| Crystal | Space group | System | Theory | Remark | Result |
|---|---|---|---|---|---|
| Y2SiS | I41/amd | (101)-oriented surface, 10.1 Å film | optB88-vdW | - | workfunction 4.15 eV |
| VMnFeCo | F-43m | (110)-oriented surface, 4.0 Å film | DFT-r2SCAN | doubtful | average nearest-neighbor distance ⟨d_NN⟩ 2.406 Å; film thickness measured between the outermost atomic centers 2.293 Å; shortest interatomic distance d_min 2.353 Å |
| HfMo3 | Immm | - | DFT-r2SCAN | - | Debye characteristic temperature from elastic data 350.9 K |
| BaAu2Al3 | C2/m | (110)-oriented surface, 8.4 Å film | DFT-r2SCAN | - | density of states N(E) averaged over approximately E_F ± 0.2 eV 0.451 states/eV per atom |
| BaRh2Sb | R-3m | (10-10) surface, 6.5 Å film | DFT-HSE06 | - | computed band-gap energy 0.00 eV |
| ZrTi3Fe2As3 | Amm2 | - | DFT-r2SCAN | - | D_calc 6.890 g/cm^3; average nearest-neighbor distance ⟨d_NN⟩ 2.511 Å; a-axis lattice constant 3.526 Å; unit-cell parameter b 11.63 Å; c 6.715 Å; Ti–neighbour distance averaged over the 11 closest atoms 2.809 Å |
| ScSe | P63/mmc | (11-20)-oriented surface, 3.7 Å film | vdW-DF-cx | - | surface energy per unit area 0.84 J/m2 |
| BaRu2Ge2 | Fddd | (010)-oriented surface, 10.5 Å film | GAM | - | density of states N(E) averaged over approximately E_F ± 0.2 eV 0.668 states/eV per atom |
| Hf5Rh4Zn | P4/mmm | zirconium on the hafnium site (site 1 of 3), 1 in 20 | DFT-PBEsol | - | density of states N(E) averaged over approximately E_F ± 0.4 eV 0.746 states/eV per atom |
| Sn2Ge7Si7 | Pm | antimony on the tin site (next to 3 Ge and 1 Si), 1 in 4 | DFT (LDA) | doubtful: it includes the strain energy of another functional's geometry | substitution energy E_sub 0.38 eV |
| RhPt4 | R-3m | - | DFT-PBEsol | - | density of states N(E) averaged over approximately E_F ± 0.2 eV 1.774 states/eV per atom |
| Ti2NbIn | P4/mmm | - | WC | - | density of states N(E) averaged over approximately E_F ± 0.2 eV 1.033 states/eV per atom; mean carrier speed at the Fermi energy 3.183 10⁵ m/s |
| Sc5Pt4Sn | P4/mmm | hafnium on the scandium site (site 3 of 3), 1 in 20 | DFT-r2SCAN | - | density of states N(E) averaged over approximately E_F ± 0.4 eV 0.621 states/eV per atom |
| Hf3Ru2Ir | P4/mmm | neutral ruthenium antisite on the iridium site, 24-atom cell, from the pure elements | AM05 | doubtful: it includes the strain energy of another functional's geometry | defect formation energy 0.20 eV |
| PtNi2B | Cmcm | neutral Pt-on-B antisite, 24-atom cell | DFT-r2SCAN | - | average outward breathing displacement of the defect's nearest neighbours 0.216 Å; max. displacement of host atoms 0.376 Å |
| CsH6AsC2Se2 | C2/c | germanium on the arsenic site, 1 in 4 | DFT-HSE06 | - | computed largest energy gap near the Fermi level 1.869 eV; computed HOMO-LUMO energy gap ΔE_HL 1.611 eV; net spin magnetic moment per cell 1 μB; largest atomic spin magnetic moment 0.297 μB |
| AlB5P4As2 | P3m1 | - | DFT-PBEsol | - | density of states N(E) averaged over approximately E_F ± 0.4 eV 0.113 states/eV per atom |
| FeIr2Ni8 | C2/m | (001) surface, 10.9 Å film | HISS | doubtful: the run may have ended in a false, metastable or unconverged electronic or spin state | net magnetic moment μ 1.18 μB/atom |
| Ba3Sc4O9 | R-3m | titanium on the scandium site (site 2 of 2), 1 in 12 | HLE16 | - | computed largest energy gap near the Fermi level 2.705 eV; computed HOMO-LUMO energy gap ΔE_HL 0.468 eV |
| RhCu4Al5 | P4/m | - | DFT-PBEsol | - | lowest zone-center optical phonon frequency (negative if imaginary) 101.3 1/cm |
| YScAsTe | R3m | - | SevenNet-0 (machine-learned potential) | - | mean atomic volume 25.3 Å³/atom |
| Rb2TlTb3S6 | C2/m | - | DFT-r2SCAN | - | largest atomic spin magnetic moment 5.941 μB |
| Sc8Ru6CoRh | Cmmm | - | DFT-PBEsol | - | density of states N(E) averaged over approximately E_F ± 0.4 eV 0.774 states/eV per atom; formation energy referenced to the I4/mmm phases of Sc4Ru3Co and Sc4Ru3Rh 0.358 meV/atom |
| AlB7Sb8 | Imm2 | - | DFT-r2SCAN | - | m_h* (harmonic average over directions) 0.231 m_e; formation energy referenced to the P42/mnm phases of AlSb and BSb 106.8 meV/atom |